Calculated properties

| compound | case | functional | remark | initial-state Ga 1s core-level shift (CLS) from the mean Ga binding energy in the defect-free film [eV] | initial-state Ga 1s core-level binding energy shift relative to the same atom in the defect-free structure [eV] |
|---|---|---|---|---|---|
| Ga2O3 with an amorphous structure | Ga atom (bonded to 4 O; 3.55 Å from the defect) at interstitial H (charge -1; as H on metal; nearest metals Ga at 1.6 Å, Ga at 2.0 Å, Ga at 3.1 Å, Ga at 3.6 Å and Ga at 3.6 Å) | r2SCAN | not checked against measurements; a learned potential made the glass; usually not the lowest form at this charge; without the cell's charged background, about 0.2 eV higher per unit of positive charge; with the core hole its sign may differ | -0.07 | -0.50 |
| a-InGaO (In:Ga = 3:1) | Ga atom (bonded to 4 O; to 5 O without the defect; 3.54 Å from the defect) at interstitial H (charge +1; as a hydroxyl; nearest metals Ga at 2.4 Å, In at 2.6 Å, In at 2.7 Å, In at 2.8 Å and In at 3.1 Å) | r2SCAN | not checked against measurements; a learned potential made the glass; without the cell's charged background, about 0.2 eV higher per unit of positive charge; with the core hole its sign may differ | 0.32 | 0.17 |
| amorphous phase of In-Ga-Zn-O with 2:3:1 cation stoichiometry | Ga atom (bonded to 4 O; 3.62 Å from the defect) at interstitial H (charge -1; as H on metal; nearest metals Ga at 1.7 Å, Zn at 1.7 Å, Ga at 2.5 Å, In at 3.5 Å and In at 3.6 Å) | r2SCAN | not checked against measurements; a learned potential made the glass; usually not the lowest form at this charge; includes a lasting rearrangement of the glass; without the cell's charged background, about 0.2 eV higher per unit of positive charge; with the core hole its sign may differ | -0.26 | -0.33 |
| amorphous phase of In-Ga-Zn-O with 3:2:1 cation stoichiometry | Ga atom (bonded to 4 O; 3.25 Å from the defect) at an O vacancy holding one H (charge -1; as H on metal; the missing O was bonded to 2 In and 1 Ga; nearest metals In at 1.9 Å, In at 2.1 Å, Ga at 2.4 Å, Ga at 3.3 Å and Ga at 3.4 Å) | r2SCAN | not checked against measurements; a learned potential made the glass; it may ionize in a larger cell; metals trap two of the electrons, and in HSE06 such forms are almost never as stable as charge +1; without the cell's charged background, about 0.2 eV higher per unit of positive charge; with the core hole its sign may differ | -0.03 | -0.04 |
| a-GaZnO (Ga:Zn = 1:2) | Ga atom (bonded to 4 O; 2.29 Å from the defect) at interstitial H (charge -1; as a hydroxyl; nearest metals Ga at 2.3 Å, Zn at 2.4 Å, Zn at 2.6 Å, Zn at 2.7 Å and Zn at 3.0 Å) | r2SCAN | not checked against measurements; a learned potential made the glass; metals trap two of the electrons, and in HSE06 such forms are almost never as stable as charge +1; includes a lasting rearrangement of the glass; without the cell's charged background, about 0.2 eV higher per unit of positive charge; with the core hole its sign may differ | 0.28 | 0.47 |
| a-InGaO (In:Ga = 1:2) | Ga atom (bonded to 4 O; 2.51 Å from the defect) at an O vacancy (charge +2; the missing O was bonded to 3 Ga; nearest metals Ga at 2.1 Å, Ga at 2.4 Å, Ga at 2.5 Å, In at 3.2 Å and Ga at 3.3 Å) | r2SCAN | not checked against measurements; a learned potential made the glass; without the cell's charged background, about 0.2 eV higher per unit of positive charge; with the core hole its sign may differ | 0.08 | -0.11 |
| amorphous phase of In-Ga-Zn-O with 2:1:3 cation stoichiometry | Ga atom (bonded to 4 O; 3.51 Å from the defect) at an O vacancy (charge +2; the missing O was bonded to 2 In and 2 Zn; nearest metals In at 2.3 Å, In at 2.6 Å, Zn at 2.7 Å, Zn at 3.0 Å and Zn at 3.1 Å) | r2SCAN | not checked against measurements; a learned potential made the glass; without the cell's charged background, about 0.2 eV higher per unit of positive charge; with the core hole its sign may differ | -0.13 | -0.02 |
| a-InGaO (In:Ga = 1:5) | Ga atom (bonded to 4 O; to 5 O without the defect; 2.30 Å from the defect) at an O vacancy (charge 0; the missing O was bonded to 3 Ga; nearest metals Ga at 1.5 Å, Ga at 1.6 Å, Ga at 2.3 Å, In at 3.5 Å and Ga at 3.7 Å) | r2SCAN | not checked against measurements; a learned potential made the glass; with the core hole its sign may differ | 0.04 | 0.28 |
| amorphous In-Ga-Zn oxide (In:Ga:Zn = 1:2:1) | Ga atom (bonded to 4 O; 3.27 Å from the defect) at interstitial H (charge -1; as a hydroxyl; nearest metals Ga at 2.5 Å, In at 2.7 Å, In at 3.0 Å, Ga at 3.1 Å and Zn at 3.1 Å) | r2SCAN | not checked against measurements; a learned potential made the glass; it may ionize in a larger cell; metals trap two of the electrons, and in HSE06 such forms are almost never as stable as charge +1; without the cell's charged background, about 0.2 eV higher per unit of positive charge; with the core hole its sign may differ | -0.12 | 0.18 |
| amorphous phase of In-Ga-Zn-O with 1:1:2 cation stoichiometry | Ga atom (bonded to 6 O; 3.80 Å from the defect) at an O vacancy with one H 2.4 Å away (charge -1; as H on metal; the missing O was bonded to 1 In, 1 Ga and 2 Zn; the metals nearest to the vacant site are Zn at 1.5 Å, Zn at 1.6 Å, In at 2.0 Å, Ga at 3.0 Å and Ga at 3.6 Å) | r2SCAN | not checked against measurements; a learned potential made the glass; it may ionize in a larger cell; metals trap two of the electrons, and in HSE06 such forms are almost never as stable as charge +1; includes a lasting rearrangement of the glass; without the cell's charged background, about 0.2 eV higher per unit of positive charge; with the core hole its sign may differ | -0.63 | 0.12 |
| amorphous phase of In-Ga-Zn-O with 1:4:1 cation stoichiometry | Ga atom (bonded to 4 O; 3.13 Å from the defect) at an O vacancy holding one H (charge +1; as H on metal; the missing O was bonded to 2 Ga; nearest metals Ga at 1.8 Å, Ga at 2.4 Å, Zn at 2.7 Å, Ga at 2.9 Å and Zn at 3.0 Å) | r2SCAN | not checked against measurements; a learned potential made the glass; without the cell's charged background, about 0.2 eV higher per unit of positive charge; with the core hole its sign may differ | 0.77 | 0.07 |
| amorphous phase of In-Ga-Zn-O with 1:3:6 cation stoichiometry | Ga atom (with a share of the trapped electrons; neighbours O at 1.89, 1.90 and 2.04 Å; nearest metal Zn at 2.61 Å; 1.52 Å from the defect) at an O vacancy (charge 0; the missing O was bonded to 2 Ga and 2 Zn; nearest metals Ga at 1.5 Å, Zn at 1.6 Å, Zn at 2.3 Å, Ga at 2.7 Å and Ga at 3.5 Å) | r2SCAN | not checked against measurements; a learned potential made the glass; with the core hole its sign may differ | 0.40 | -0.11 |
| amorphous phase of In-Ga-Zn-O with 4:1:1 cation stoichiometry | Ga atom (bonded to 4 O; 2.78 Å from the defect) at interstitial H (charge -1; as H on metal; nearest metals Zn at 1.7 Å, In at 1.8 Å, Ga at 2.8 Å, In at 3.3 Å and In at 3.4 Å) | r2SCAN | not checked against measurements; a learned potential made the glass; usually not the lowest form at this charge; without the cell's charged background, about 0.2 eV higher per unit of positive charge; with the core hole its sign may differ | -0.35 | 0.00 |
| amorphous phase of In-Ga-Zn-O with 3:1:1 cation stoichiometry | Ga atom (bonded to 5 O; to 4 O without the defect; 2.40 Å from the defect) at interstitial H (charge -1; as a hydroxyl; nearest metals Ga at 2.4 Å, Ga at 2.4 Å, In at 3.0 Å, In at 3.0 Å and Zn at 3.3 Å) | r2SCAN | not checked against measurements; a learned potential made the glass; metals trap two of the electrons, and in HSE06 such forms are almost never as stable as charge +1; includes a lasting rearrangement of the glass; without the cell's charged background, about 0.2 eV higher per unit of positive charge; with the core hole its sign may differ | 0.15 | -0.02 |
| amorphous InGaZnO4 of low density (5.53 g/cm³) | Ga atom (bonded to 4 O; 2.45 Å from the defect) at two interstitial H from a split H2 (charge 0; as one H on metal and a hydroxyl; the metals nearest to either H are Zn at 1.7 Å, Zn at 1.7 Å, Zn at 2.3 Å, Ga at 2.4 Å and Ga at 2.6 Å) | r2SCAN | not checked against measurements; a learned potential made the glass; with the core hole its sign may differ | -0.34 | 0.34 |
| a-InGaO (In:Ga = 2:1) | Ga atom (bonded to 4 O; 3.44 Å from the defect) at an O vacancy with one H 2.6 Å away (charge -1; as H on metal; the missing O was bonded to 2 In and 1 Ga; the metals nearest to the vacant site are In at 1.4 Å, In at 1.9 Å, Ga at 2.2 Å, In at 3.4 Å and In at 3.4 Å) | r2SCAN | not checked against measurements; a learned potential made the glass; metals trap two of the electrons, and in HSE06 such forms are almost never as stable as charge +1; without the cell's charged background, about 0.2 eV higher per unit of positive charge; with the core hole its sign may differ | -0.17 | -0.01 |
| a-GaZnO (Ga:Zn = 2:1) | Ga atom (bonded to 5 O; 3.94 Å from the defect) at an O vacancy holding two H (charge +2; as one H on metal and a hydroxyl; the missing O was bonded to 2 Ga and 2 Zn; nearest metals Ga at 1.7 Å, Ga at 2.3 Å, Zn at 2.4 Å, Zn at 2.5 Å and Ga at 3.5 Å) | r2SCAN | not checked against measurements; a learned potential made the glass; without the cell's charged background, about 0.2 eV higher per unit of positive charge; with the core hole its sign may differ | -0.06 | 0.25 |
| amorphous phase of In-Ga-Zn-O with 1:3:2 cation stoichiometry | Ga atom (neighbours O at 1.84, 1.87, 1.89 and 2.09 Å; H at 1.77 Å; nearest metal Zn at 2.93 Å; 1.77 Å from the defect) at interstitial H (charge -1; as H on metal; nearest metals Ga at 1.8 Å, In at 1.9 Å, Ga at 3.1 Å, Ga at 3.3 Å and Ga at 3.3 Å) | r2SCAN | not checked against measurements; a learned potential made the glass; usually not the lowest form at this charge; includes a lasting rearrangement of the glass; without the cell's charged background, about 0.2 eV higher per unit of positive charge; with the core hole its sign may differ | 0.20 | -0.06 |
| amorphous phase of In-Ga-Zn-O with 10:1:1 cation stoichiometry | Ga atom (bonded to 4 O; 3.82 Å from the defect) at an O vacancy holding one H (charge +1; as H on metal; the missing O was bonded to 2 In and 1 Ga; nearest metals Ga at 2.0 Å, In at 2.3 Å, In at 2.7 Å, Zn at 3.7 Å and Ga at 3.8 Å) | r2SCAN | not checked against measurements; a learned potential made the glass; without the cell's charged background, about 0.2 eV higher per unit of positive charge; with the core hole its sign may differ | 0.08 | 0.20 |
| a-InGaO (In:Ga = 1:1) | Ga atom (bonded to 4 O; 3.04 Å from the defect) at an O vacancy (charge +2; the missing O was bonded to 2 In and 1 Ga; nearest metals In at 2.1 Å, In at 2.7 Å, Ga at 3.0 Å, Ga at 3.0 Å and Ga at 3.2 Å) | r2SCAN | not checked against measurements; a learned potential made the glass; includes a lasting rearrangement of the glass; without the cell's charged background, about 0.2 eV higher per unit of positive charge; with the core hole its sign may differ | 0.10 | -0.01 |
| amorphous phase of In-Ga-Zn-O with 5:1:3 cation stoichiometry | Ga atom (bonded to 4 O; 3.25 Å from the defect) at an O vacancy holding one H (charge -1; as H on metal; the missing O was bonded to 2 In, 1 Ga and 1 Zn; nearest metals Ga at 1.8 Å, In at 2.1 Å, In at 2.2 Å, Zn at 2.2 Å and In at 3.5 Å) | r2SCAN | not checked against measurements; a learned potential made the glass; it may ionize in a larger cell; metals trap two of the electrons, and in HSE06 such forms are almost never as stable as charge +1; without the cell's charged background, about 0.2 eV higher per unit of positive charge; with the core hole its sign may differ | 0.34 | 0.03 |
| a-GaZnO (Ga:Zn = 5:1) | Ga atom (neighbours O at 1.82, 1.83 and 1.85 Å; H at 1.58 Å; nearest metal Ga at 3.07 Å; 1.58 Å from the defect) at an O vacancy holding one H (charge +1; as H on metal; the missing O was bonded to 3 Ga; nearest metals Ga at 1.9 Å, Ga at 2.0 Å, Ga at 2.1 Å, Ga at 3.0 Å and Ga at 3.5 Å) | r2SCAN | not checked against measurements; a learned potential made the glass; without the cell's charged background, about 0.2 eV higher per unit of positive charge; with the core hole its sign may differ | -0.35 | 0.09 |
| a-GaZnO (Ga:Zn = 1:1) | Ga atom (with a share of the trapped electrons; neighbours O at 1.88, 1.91 and 2.00 Å; nearest metal Zn at 2.38 Å; 1.34 Å from the defect) at an O vacancy with one H 4.0 Å away (charge -1; as H on metal; the missing O was bonded to 2 Ga and 2 Zn; the metals nearest to the vacant site are Ga at 1.3 Å, Zn at 1.8 Å, Zn at 2.1 Å, Zn at 3.2 Å and Zn at 3.4 Å) | r2SCAN | not checked against measurements; a learned potential made the glass; metals trap two of the electrons; without the cell's charged background, about 0.2 eV higher per unit of positive charge; with the core hole its sign may differ | -0.50 | -0.30 |
| amorphous In-Ga-Zn oxide (In:Ga:Zn = 1:1:4) | Ga atom (bonded to 4 O; 3.92 Å from the defect) at interstitial H (charge -1; as H on metal; nearest metals Zn at 1.6 Å, Zn at 1.7 Å, Ga at 3.0 Å, Ga at 3.1 Å and Zn at 3.6 Å) | r2SCAN | not checked against measurements; a learned potential made the glass; usually not the lowest form at this charge; without the cell's charged background, about 0.2 eV higher per unit of positive charge; with the core hole its sign may differ | -0.29 | 0.06 |